According to DFT (r2SCAN), SnAgTi (P63/mmc, no. 194) has a formation energy per atom of -0.1 eV per atom.
At the rVV10 level, TeP2O6F2 (P-3) shows a V/N of 15 Å3/atom.
At the AM05 level, Cd2Ag3 (Immm) (-3% uniaxial strain along [001]) shows a computed VBM–CBM gap of 0.0 eV.
At the hybrid DFT (HSE06) level, NaCuS (F-43m) shows a V/N of 18 Å3/atom.
At the r2SCAN+SOC level, IrO2 (P42/mnm, no. 136) shows a mean density of states in a window of roughly ±0.2 eV centred on E_F of 0.453 states/eV per atom.
At the hybrid DFT (HSE06) level, MgSiF6 (Fm-3m, no. 225) shows a computed VBM–CBM gap of 9.9 eV.
According to r2SCAN+D3(BJ), AgNCO (Cmcm, no. 63) has a distance from N to its farthest first-shell neighbor of 1.230 Å.
At the PET-MAD-S 1.6 (machine-learned potential) level, Cd3HgSSe3 (Pm) shows a polycrystalline shear wave velocity of 1.583 km s⁻¹ and a Θ_D (elastic) of 174.5 K.
According to DFT (r2SCAN), SnHgS (P3m1, no. 156) (remark: doubtful: the gap is so narrow that the bands may be inverted) has an average electron effective mass of 0.24 m₀.
According to DFT (LDA), HgZnBe2S4 (P-42m, no. 111) (-0.5% biaxial strain parallel to (001)) has a strain energy of 0.345 meV atom⁻¹ and a direction-averaged in-plane stress σ_ip (positive for tension) of -0.535 GPa.
At the hybrid DFT (HSE06) level, Cu2LiKBr4 (I222, no. 23) (uniaxial strain ε = +1% along [010]) shows a computed minimum direct energy gap of 4.297 eV.
According to DFT (r2SCAN), YScC (P2/m) has a minimum distance from Sc to its nearest neighbors of 2.282 Å and a distance from Sc to its farthest first-shell neighbor of 2.319 Å.
At the hybrid DFT (HSE06) level, TaAlO4 (F-43m, no. 216) (at the lattice parameters of AlVO4) shows a computed VBM–CBM gap of 6.6 eV.
According to optB88-vdW, CuCoLaCa (C2, no. 5) has a mean density of states in a window of roughly ±0.4 eV centred on E_F of 0.790 states/eV per atom.
According to rVV10, PbCuSeTe (Pmn21, no. 31) has a V/N of 29 Å3/atom.
According to DFT (PBEsol), LiFe2IO6 (R3) has a formation energy per atom of -1.1 eV per atom.
At the DFT (PBEsol) level, CaFe2As2 (P-3m1) (remark: not the ground state) shows a magnetic moment of 0.6 μB per atom.
At the PET-MAD-S 1.6+D3(BJ) (machine-learned potential) level, Sn2CdZnP2As2 (C2, no. 5) shows a polycrystalline shear wave velocity of 2.403 km s⁻¹ and a Θ_D (elastic) of 273.1 K.
At the hybrid DFT (HSE06) level, ordered AlP0.6As0.4 (I-4m2, no. 119) shows a computed VBM–CBM gap of 2.1 eV.
At the Stillinger-Weber (force field) level, ordered CdSe0.5Te0.5 (P-4m2, no. 115) (uniaxial strain ε = -0.75% along [001]) shows a V/N of 31 Å3/atom.
At the PET-OMat-S (machine-learned potential) level, Al2GaCuSc3Ge2 (Amm2, no. 38) shows a formation energy per atom of -0.6 eV per atom.
According to DFT (PBEsol), Zr2Zn3Cs2S8 (P-1, no. 2) (remark: doubtful) has a directional harmonic mean hole mass ⟨1/m_h*⟩⁻¹ of 0.631 m₀.
According to DFT (r2SCAN), SnGe5 (P3m1, no. 156) (at p = 6 GPa) (remark: without LO-TO splitting) has a highest optical phonon frequency at Γ of 306 1/cm.
At the hybrid DFT (HSE06) level, ZnLaSi (I41md, no. 109) (remark: doubtful: it includes the strain energy of another functional's geometry) shows a formation energy per atom of -0.7 eV per atom.